Calculated properties

We ran r2SCAN + spin-orbit coupling on Y₂CuInTe₄ (Cmcm) and found that its hole-band spin splitting is 0.00 meV, its valence-band spin-splitting coefficient α is 0.00 eV Å, its conduction band spin-splitting energy is 0.00 meV and its CB spin-splitting coefficient α is 0.00 eV Å.